With DFT-r2SCAN, we obtain for the Na–Ge complex (Naᵢ–Ge_Si) in low quartz (SiO₂) (charge +1, atom: Na with 6 O at 2.18 to 2.50 Å and 2 Si at 2.79 to 2.82 Å, part of the defect) a Bader charge of Na (ground state) of 0.87 e.
With transition-state theory on rev-vdW-DF2//r2SCAN+rVV10, we obtain for the reaction Mo(cht)(CO)3 → Mo(cht)(CO)2* + CO (Mo(cht)(CO)3 = tricarbonyl(cycloheptatriene)molybdenum) at a full inhibitor layer of bis(dimethylamino)dimethylsilane (bound by SiMe2(NMe2)2 + H* → SiC4H12N* + C2H7N; 1.8 per nm²) on amorphous Al₂O₃ surface bearing 7.2 OH groups per nm² (in-plane cell area 1.11 nm², pressure of the gas 10 Pa) (remark: not checked against measurements; from a constrained structure, not a true saddle; one patch of a glass that a learned potential made; the constraint may raise the top; the slab has a lower form; with estimated vibrations) a log10 of the rate constant of the reaction from the adsorbed state in s⁻¹ (250 °C) of -13.0.
Calculations on a substitutional Au impurity at the Al site (Au_Al) in 2H-AlN (charge state +1, 3 unpaired electrons, free-carrier scattering neglected, defect concentration 1 × 10²⁰ cm⁻³) with HSE06 (partly with r2SCAN force constants) + T-matrix and Boltzmann transport (remark: the same calculation in r2SCAN missed its lab check on dopants that give free carriers; the defect's scattering is probably a little low; leaves out scattering by the defect's spin or reorientation; from a small supercell, whose images affect the defect strongly) yield a lattice thermal conductivity at 300 K (perpendicular to c) of 111 W/(m K) and a lattice thermal conductivity at 300 K (along c) of 120 W/(m K).
Calculations on interstitial H at the Σ5 (310)[001] symmetric tilt grain boundary in fluorite CoSi₂ (one impurity atom per 0.89 nm²) with RPBE (remark: not checked against measurements; the host has moments that may be an artifact; the fracture surfaces are metastable) yield a Rice-Wang change in the work of separation per solute atom (negative if embrittling) (solute left where the cleavage finds it) of -0.56 eV.
Calculations on the dissociation of FeO(OH)₂⁺ into FeO(OH) and OH⁺ in the gas phase with ωB97M-V//ωB97X-D3(BJ) (remark: not checked against measurements; the double hybrid and the other functionals disagree; a ground state's spin is unsure; spin-contaminated) yield a dissociation energy at 0 K of 5.58 eV.
With binary-encounter-Bethe (BEB) theory on Hartree-Fock orbitals with an ωB97M-V threshold, we obtain for gaseous IrOF (name: fluorooxoiridium) (remark: not checked against measurements; Hartree-Fock's electronic state may differ from DFT's) a peak total electron-impact ionization cross section of 6.72 Å² and an electron energy at the peak of the ionization cross section of 96 eV.
Calculations on a C atom (bonded to 2 O and C, and to Si of the surface) of intact adsorbed CF3COOH on bare NiSi(010), in the setting Pnma, whose b is the shortest axis (coverage 0.89 per nm²) with r2SCAN on r2SCAN+rVV10 geometries (remark: the thin slab distorts; the surface is metastable, as it has a lower form; at best metastable, as a reacted form is lower) yield a Bader charge of C (ground state) of 0.60 e, a Bader charge of C (with the core hole, counting its charge) of -0.13 e and an adsorbate's gain of Bader electrons with the core hole (which overstates the charge transfer) of 0.47.
With transition-state theory on rev-vdW-DF2//r2SCAN+rVV10, we obtain for bis(tert-butylimido)bis(dimethylamido)molybdenum adsorbed on a full inhibitor layer of acetylacetone (enol) (bound by Hacac → C5H7O2* + ½ H2; 3.4 per nm²) on pristine TiN(100) (in-plane cell area 1.78 nm², pressure of the gas 10 Pa) (remark: not checked against measurements; its electronic state is in doubt; with estimated vibrations) a log10 of the equilibrium fractional coverage by the intact molecule, ignoring reactions (250 °C) of -10.1.
Calculations on a free pair of neutral lutetium and platinum atoms (lowest state found, impact parameter b = 0, vs. Ecm) with scalar-relativistic Hartree-Fock (remark: not checked against measurements) yield a distance of closest approach (at 300 eV) of 0.985 Å, a distance of closest approach (at 1000 eV) of 0.760 Å and a distance of closest approach (at 3000 eV) of 0.579 Å.
With HISS, we obtain for a threefold-coordinated Ga atom with one dangling bond and three N neighbours, near the interface between SiO₂ and GaN(11̄00) (0.7 Å into the GaN from interface 2, total charge 0, reaction: Ga• + H2 → Ga-H + H) (remark: one path at one site in one model; a doubtful saddle; no saddle lies above both ends; not checked against measurements) a forward barrier of 1.08 eV and a reverse barrier of 0.00 eV.
With ωB97M-V//PBE0-D3(BJ), we obtain for the gas-phase reaction Ta(NtBu)(NEt2)3 → Ta(NtBu)(NHEt)(NEt2)2 + C2H4 (remark: not checked against measurements) an activation enthalpy at 298 K (one step) of 277.7 kJ/mol, a Gibbs energy of activation at 298 K and 1 bar (one step) of 278 kJ/mol, a Gibbs energy of activation at 500 K and 1 bar (one step) of 278 kJ/mol and a Gibbs energy of activation at 700 K and 1 bar (one step) of 278 kJ/mol.
With LAK on r2SCAN geometries, we obtain for an O atom (bonded to 2 In and 1 Ga; 2.86 Å from the defect) at an O vacancy holding one H (charge +1; as H on metal; the missing O was bonded to 1 In and 2 Ga; nearest metals Ga at 2.1 Å, In at 2.3 Å, Ga at 2.7 Å, Ga at 3.3 Å and In at 3.5 Å) in amorphous In-Ga mixed oxide with a molar In-to-Ga ratio of 3:1 (remark: such values missed their lab check; a learned potential made the glass) a quadrupole coupling C_Q of ¹⁷O of 4.73 MHz.
With DFT-r2SCAN, we obtain for an O atom (bonded to 2 In and 1 Ga; 2.86 Å from the defect) at interstitial H (charge -1; as H on metal; nearest metals Ga at 1.8 Å, In at 1.8 Å, In at 2.9 Å, Ga at 3.0 Å and Ga at 3.3 Å) in amorphous In-Ga mixed oxide with a molar In-to-Ga ratio of 2:1 (remark: such values missed their lab check; a learned potential made the glass; usually not the lowest form at this charge) a quadrupole coupling C_Q of ¹⁷O of 4.69 MHz and a field-gradient asymmetry η of 0.46.
With ωB97M-V/SMD//B3LYP-D4 with no outer waters, we obtain for aqueous [TiO(C7H3NO4)(H2O)3] (pentagonal bipyramidal, singlet, ligand bound by 2 carboxyl O and 1 ring N; ligand, in any protonation state: dipicolinate) a HOMO energy of -10.198 eV, a LUMO energy (may be a diffuse state) of -0.113 eV, a continuum solvation energy of -201.7 kJ/mol and a dipole moment of 11.33 D.
With PBE0-D3(BJ)/SMD//B3LYP-D4, we obtain for aqueous Sn-O scission with HBr as the etching species (Sn(OH)₃-OSn(OH)₃ cluster for SnO₂) (3 extra explicit H2O, [preassociated etchant] = 1 M, via initial coordination of the entering group to the metal) (remark: this method missed its lab check; includes the metal's uptake of water; the metal may hold too few waters; forms with a further bridge, which can be much lower, were left out) a Gibbs energy of the reactant complex relative to the separated reactants (25 °C) of -74.0 kJ/mol, a Gibbs energy of the first transition state relative to the separated reactants (Sn-Br forms and H transfer, 25 °C) of -50.2 kJ/mol, a Gibbs energy of the intermediate relative to the separated reactants (with the bond whole and a new group other than water on the metal, 25 °C) of -112.1 kJ/mol, a Gibbs energy of the second transition state relative to the separated reactants (Sn-O breaks, 25 °C) of -68.2 kJ/mol and a Gibbs energy of the product complex relative to the separated reactants (25 °C) of -73.4 kJ/mol.
With r2SCAN+rVV10, we obtain for the reaction Ge2H6(g) → GeH3* + GeH3* (dissociative adsorption; GeH3 goes to the Si atom and GeH3 to the Ge atom) at the two atoms of one dimer (bare Si and bare Ge) on otherwise hydrogen-terminated Si(001) 2x1 surface (2.36 nm² surface cell) (remark: not checked against measurements) an adsorption energy before reaction (negative if bound) of -0.55 eV and a reaction energy (from the separated reactants to the product, at the best site found) of -2.43 eV.
With DFT-r2SCAN, we obtain for WSi₂ (space group I4/mmm) (C11b, (001) biaxial tension, in-plane ε1 = ε2, out-of-plane σ3 = 0) (remark: past the first instability in r2SCAN) a volume change (at 14% biaxial strain) of 25.9 %, a volume change (at 16% biaxial strain) of 29.5 % and a volume change (at 18% biaxial strain) of 32.8 %.
With ωB97M-V/C-PCM//B3LYP-D4, we obtain for the aqueous oxidation of the Ge-Si bond of GeH-Si at a corner of a ten-atom cage cut from silicon and capped with H, as on a (111) face, with Si elsewhere (a cluster model of SiGe) by peracetic acid (1 M etchant, +3 explicit H2O, multi-step oxidation) (remark: this method missed its lab check) a Gibbs energy of the reactant complex relative to the separated reactants (25 °C) of 35.4 kJ/mol, a Gibbs energy of the first transition state relative to the separated reactants (Si-O forms and 2 H transfers, 25 °C) of 107.9 kJ/mol, a Gibbs energy of the intermediate relative to the separated reactants (with the bond whole, 25 °C) of 107.6 kJ/mol, a Gibbs energy of the second transition state relative to the separated reactants (Ge-O forms, Ge-Si breaks, O-O breaks and 2 H transfers, 25 °C) of 129.5 kJ/mol and a Gibbs energy of the product complex relative to the separated reactants (25 °C) of -369.2 kJ/mol.
With CCSD(T)//ωB97X-D3(BJ), we obtain for the gas-phase dissociative ionization e⁻ + InMe(NH2) → In(NH2)⁺ + CH3 + 2 e⁻ (remark: not checked against measurements) a thermochemical threshold energy at 0 K of 8.66 eV.
With r2SCAN+rVV10, we obtain for wurtzite-type AlN with indium on 8.33% of the cation sites, filling adjoining basal planes sequentially (fully relaxed Al₄₄In₄N₄₈ supercell) a volume per cation site of 21.50 Å³, a c/a ratio of 1.608 and a mean internal parameter u of 0.3803.
With optB88-vdW//rev-vdW-DF2, we obtain for the (100) facet of Ni₂Si (space group Pnma) (outer planes as cut: Ni/Ni/Ni/Si at depths of 0.0/0.4/1.1/1.3 Å, axes: 5.0 × 3.7 × 7.0 Å) (remark: not checked against measurements) a work function of 4.86 eV. As measured, Ni2Si (Pnma) has a work function of 4.94 eV.
Calculations on an O atom (neighbours Ga at 1.86 Å (which has 4 O), Ga at 1.88 Å (3 O), Zn at 1.96 Å (4 O); 3.07 Å from the defect) at an O vacancy (charge +1; the missing O was bonded to 2 Ga and 1 Zn; nearest metals Ga at 1.8 Å, Zn at 2.5 Å, Ga at 2.7 Å, Zn at 3.6 Å and Ga at 3.7 Å) in amorphous Ga-Zn mixed oxide with a molar Ga-to-Zn ratio of 1:1 with DFT-r2SCAN (remark: a learned potential made the glass; this form is never the stable one in HSE06) yield a net s spin on the atom (in its PAW sphere) of 0.008 electrons and a net p spin on the atom (in its PAW sphere) of 0.054 electrons.
Calculations on CHOH(a) → HCO(a) + H(a) on the Si-terminated (101̄2) face of TaSi₂ with rev-vdW-DF2 (remark: this method missed its lab check; the surface itself rearranges) yield an activation barrier from the adsorbed reactant of 0.46 eV.
Calculations on gaseous Rh(PF3)4⁺ (singlet, cation of: tetrakis(trifluorophosphine)rhodium) with ωB97X-D3(BJ) yield a zero-point energy of 1.222 eV.
With PBE0-D3(BJ)/SMD//B3LYP-D4 with no outer waters, we obtain for VO(OH)₃ + C₃H₄O₄ = VO(C₃H₂O₄)(OH)(H₂O)₂ (aqueous) (ligand, in any protonation state: malonate) (remark: not checked against measurements, and ωB97M-V/SMD's mean absolute error on binding constants is 8.1 log units) a log10 of the equilibrium constant at 25 °C of -5.4.
With B2GP-PLYP-D3(BJ)//ωB97X-D3(BJ), we obtain for the gas-phase dissociative electron attachment e⁻ + As(OMe)2 → As(OMe)⁻ + OCH3 (remark: not checked against measurements) a thermochemical threshold energy at 0 K of 2.24 eV.
Calculations on a parallel-oriented vdW heterobilayer of HfSe₂ on GaSe whose stacking order changes from AbbA BcA to AbbA CaB by in-plane translation (stacking order: bottom → top, anions: uppercase, in-plane lattices: strained to match) with rev-vdW-DF2 (remark: not checked against measurements) yield a lattice constant of 3.759 Å, a change in the electrostatic potential step (vacuum above minus below) of 98.6 mV and a switchable 2D polarization (half the magnitude of the change in the vertical dipole per area) of 0.436 pC/m.
With HSE06 on r2SCAN geometries, we obtain for an O atom (bonded to 1 In and 2 Ga; 3.91 Å from the defect) at interstitial H (charge -1; as H on metal; nearest metals Ga at 1.6 Å, In at 2.2 Å, Ga at 3.0 Å, Zn at 3.0 Å and Ga at 3.3 Å) in amorphous 2:3:1 indium-gallium-zinc oxide (remark: such values missed their lab check; a learned potential made the glass; usually not the lowest form at this charge; includes a lasting rearrangement of the glass) a quadrupole coupling C_Q of ¹⁷O of 5.06 MHz.
Calculations on the gas-phase protolysis Rh(acac)(cod) + HI → Rh(cod)I + Hacac (Hacac: acetylacetone (enol), acac: acetylacetonate, cod: 1,5-cyclooctadiene) with transition-state theory with Eckart tunneling on PBE0-D3(BJ)//ωB97X-D3(BJ) (remark: the same calculation in ωB97M-V missed its lab check on rates) yield a log10 of the rate constant in cm³ molecule⁻¹ s⁻¹ (100 °C, high-pressure limit) of -14.4, a log10 of the rate constant in cm³ molecule⁻¹ s⁻¹ (200 °C, high-pressure limit) of -14.4, a log10 of the rate constant in cm³ molecule⁻¹ s⁻¹ (300 °C, high-pressure limit) of -14.3 and a log10 of the rate constant in cm³ molecule⁻¹ s⁻¹ (400 °C, high-pressure limit) of -14.2.
Calculations on vacancy-assisted diffusion of substitutional Cu on Ru sites in hexagonal close-packed Ru (path: the lowest for long-range travel) with RPBE yield a migration barrier of 1.92 eV.
Calculations on the Sn vacancy (V_Sn) in rutile SnO₂ (space group P4₂/mnm) (charge -1, spin 1/2, about C1 symmetry, nucleus: O with 3 Sn at 2.05 to 2.09 Å, 2.57 Å from the atom with the most spin) with r2SCAN on HSE06 geometries (remark: the state is in doubt; in a test radical the isotropic part was over 25% off the all-electron value) yield an isotropic ¹⁷O hyperfine coupling a of -13.0 MHz and an axial ¹⁷O hyperfine coupling b (A∥ = a + 2b) of -7.49 MHz.
Calculations on the reaction H* + H* → H2(g) (recombinative desorption) at neighbouring atoms of two dimers in one row (Ge-H and Ge-H) on otherwise clean Ge(001)-2×1 having one C atom as dimer partner of the first atom (2.56 nm² surface cell) with r2SCAN+rVV10 (remark: not checked against measurements) yield a reaction energy (to the separated products) of 0.89 eV.